First-principles data

compound & space group & case & functional & remark & result \\
\hline
CH2NH2 adsorbed on θ-CuAl2(101) (Al/Cu-terminated) & - & - & RPBE//rev-vdW-DF2 & the same calculation in rev-vdW-DF2 missed its lab check & energy of formation from CH4(g), NH3(g) and H2(g) 1.30 eV \\
free-standing Hf0.5Zr0.5O2 slab (parent phase: monoclinic P21/c, orientation: (001), cation layers: 6) & - & Hf and Zr planes in alternation, 2×1 cell, bare slab, 2 In substituted for Hf and 1 O vacancy per 53 Å² cell, dopants at mid-thickness & one-shot HSE06 on r2SCAN+rVV10 orbitals and geometries & not checked against measurements; the k-mesh can miss a band edge & E_vac − E_VBM at the face with the higher vacuum level before doping 8.27 eV; IE on the side of the slab with the lower vacuum level before doping 8.11 eV; electron affinity at the face with the higher pre-doping vacuum level 3.78 eV; EA, face with the lower undoped vacuum level 3.62 eV; computed bandgap energy (counting any surface states) 4.49 eV \\
reaction MoCp2Cl2* + B* → MoCp2Cl* + BCl* on Mo(110) precovered with 24.0 B per nm² & - & in-plane cell area 1.75 nm² & r2SCAN+rVV10//rev-vdW-DF2 & the same calculation in rev-vdW-DF2 missed its lab check on clean surfaces' barriers; the search may have missed a lower arrangement of the layer; the path may rise further; only an estimate, as no saddle converged & E_a relative to separately adsorbed reactants 1.16 eV \\
IrAl3 & P6_3/mmc & Na3As-type, (0001)[-12-10] shear, other stress components relaxed & r2SCAN & - & small-strain shear modulus 59 GPa \\
amorphous In-Zn oxide (In:Zn = 5:1) & - & In atom (bonded to 5 O; 3.36 Å from the defect) at interstitial H (charge -1; as H on metal; nearest metals In at 1.7 Å, In at 2.5 Å, In at 3.1 Å, In at 3.3 Å and In at 3.4 Å) & LAK on r2SCAN geometries & such values missed their lab check, which had only other elements; a learned potential made the glass; usually not the lowest form at this charge; includes a lasting rearrangement of the glass & nuclear quadrupole interaction constant C_Q(¹¹⁵In) -166 MHz \\
GaP & - & substitutional I on the P site & HSE06 & a charge may not be stable & ZPL position for hole capture by a center of charge +1 1.75 eV; lattice reorganization energy λ (h⁺ capture, initial q = +1) 0.40 eV; average vibrational quantum for hole capture by a center of charge +1 21 meV; Huang–Rhys factor (lower bound) for hole capture in the +1 charge state 19.0; classical barrier ΔE_b for non-radiative hole capture in the +1 charge state 1.15 eV; photoluminescence peak energy for radiative recombination of a valence-band hole with the defect in charge state +1 1.35 eV \\
Al3Sc & Pm-3m & free-standing 1.3 nm thick (110) film, 9 atomic layers, both faces Al-terminated, with 4.2 O atoms/nm² adsorbed in an ordered layer on the top face, 300 K, current along [001] & r2SCAN & not checked against measurements & conductance per unit width in the ballistic limit 7.71 G₀/nm; area-specific ballistic conductance G_bal/A 0.459 ×10¹⁵ S/m²; ratio of ballistic conductance per cross-sectional area to that of the bulk 0.791; σ/σ_bulk in the constant relaxation time approximation with τ = τ_bulk 0.456; fraction of the adsorbate-free film's ballistic conductance along the same lattice direction 0.745 \\
H/Ge(001)-(2×1) & - & reaction SnH4(g) + H* → SnH3* + H2(g) (exchange with a surface group; the two bonds swap partners) at a surface Ge atom, A = 2.56 nm² per surface cell & HSE06-D3(BJ)//r2SCAN+rVV10 with a ωB97M-V cluster correction & not checked against measurements & activation energy from the adsorbed state 2.05 eV; transition-state energy relative to the separated reactants 1.69 eV; E_b,rev referenced to the adsorbed products 2.39 eV; overall reaction barrier, maximum energy rise from any state to a subsequent state, including product desorption 2.05 eV \\